Computed values

Formula & Method & Remark & E_f (vs. Mo(s), CH₄(g), NH₃(g), H₂(g)) [eV] \\
\hline
Mo(CH3NCH2)(N(CH3)2)3 adsorbed on Mo(111) & rev-vdW-DF2 & this method missed its lab check; some starts fell apart, so it may be short-lived & 5.12 \\